Simulation summary

Compound  System  Method  Remark  pKa (25 °C)
reversible dissociation of H4P2O7(aq) to H3P2O7⁻(aq) and H⁺(aq)  ligand, in any protonation state: pyrophosphate  r2SCAN-D4/SMD//B3LYP-D4 with 12 explicit outer waters  the method's mean absolute error on like measurements is 2.0 log units; a species often fell apart among outer waters  -3.2